Simulation summary

Formula	Case	Functional	Remark	Formation energy of the defect in the -1 charge state [eV]
N_O in a-InGaZnO4	on O site, pre-defect bond distances to Ga/Zn/Zn = 1.83/1.93/1.96 Å, EC − EF = 0, w.r.t. ½N2 and ½O2	HSE06	a learned potential made the glass; not checked against measurements, and a related check on crystals missed; one site in one model	3.69